According to BEEF-vdW, Rh substituting for Co (next to 2 Co, 4 Fe and 6 Pd) in Fe2Co3Pd3 in P-4m2 (1 in 12) has a density of electronic states g(E) within roughly 0.4 eV on either side of the Fermi level of 0.821 states/eV per atom, a spin polarization around the Fermi energy of -58.12 %, a total magnetic moment per cell of 46.4 μB and a largest on-site spin moment of 3.026 μB.
According to HISS, a two-dimensional crystal of GeSSe in Pmm2 (2L) (remark: doubtful) has a conduction band minimum below the vacuum level of 3.62 eV.
At the SOGGA level, the Mn₂Fe₂Co(010) surface in Fmmm (film 3.9 angstroms in thickness) shows a workfunction of 4.86 eV.
At the r²SCAN+SOC level, the Li₄UO₅(110) surface in I4/m (film 18.9 angstroms in thickness) (remark: doubtful: it includes the strain energy of another functional's geometry) shows a surface energy σ of 0.60 J/m^2.
According to r²SCAN, a tantalum dopant on a scandium site in hexagonal delafossite ScCuO₂ (substitution level 1/8) has an energy of substitution of 3.99 eV.
According to r²SCAN, the In₂AlSb₃(010) surface in Imm2 (film 6.8 angstroms in thickness) has a surface energy σ of 0.50 J/m^2.
According to HISS, Co substituting for V in VSe in Cmcm (1 in 16) has a calculated HOMO-LUMO gap of 2.997 eV, a total magnetic moment per cell of 0.000 μB and a largest on-site spin moment of 2.696 μB.
At the HSE06 level, the (001) surface of Ca2SiS4 in Fddd (11.2 Å film) shows a calculated direct gap Eg,dir of 3.795 eV.